Computed values

We ran HSE06 with spin-orbit coupling on Cs₃BiTeO₆ in R3m and found that its overall single-axis fraction of the CBM spin texture (HSE06) is 50 %, its difference between the minimum direct gap and the fundamental gap (HSE06+SOC) is 0.01 eV and its valence-band-edge valley splitting calculated with HSE06 is 0.000 meV.